Calculated properties

crystal; space group; functional; G [GPa]; Young's modulus [GPa]
CuSc2SbTe2; P2/m, no. 10; r2SCAN+rVV10; 31; 78
Sr5Pt2Ag2Sb4Cl2; R-3m, no. 166; r2SCAN meta-GGA; 23; 60